| Crystal | Symmetry | Functional | Result |
|---|---|---|---|
| AgP2Se6 | C2/c, No. 15 | r²SCAN+rVV10 | volume per atom 25.4 Å3/atom |
| cryolite-type sodium hexafluoroferrate(III) | - | r²SCAN+U | elastic constant C11 85.3 GPa; elastic constant C12 40.4 GPa; elastic constant C13 28.9 GPa; elastic constant C22 106 GPa; elastic constant C23 31.6 GPa; elastic constant C33 87.2 GPa |
| Pd3P2Se6S2 | P-3m1 | r²SCAN+rVV10 | elastic constant C11 29.5 GPa; elastic constant C12 11.8 GPa; elastic constant C13 13.8 GPa; elastic constant C33 27.7 GPa; elastic constant C44 14.0 GPa; elastic constant C14 1.7 GPa |
| CrGeNb | Pnma, No. 62 | r²SCAN | Ge 4p electron count per atom (filled states) 3.1; E_F-referenced center of mass of the occupied Ge 4p partial DOS -3.76 eV |
| In6SnSr2 | P-3m1, No. 164 | r²SCAN | bulk modulus B_0 41 GPa |
| Rh5RuTa4 | P-1, No. 2 | r²SCAN | mean ε2 over 800–2500 nm (interband only, no Drude term) 43 |
| Mg2NbRh3 | P-3m1, No. 164 | r²SCAN | Nb-4d N(E_F) per eV per Nb atom 0.37; Rh-4d N(E_F) per eV per Rh atom 0.16 |
| AlLa2Ni2 | Cmmm, No. 65 | r²SCAN | reflectance at 450 nm 56 %; reflectance at 550 nm 59 %; reflectance at 633 nm 57 %; reflectance at 650 nm 57 % |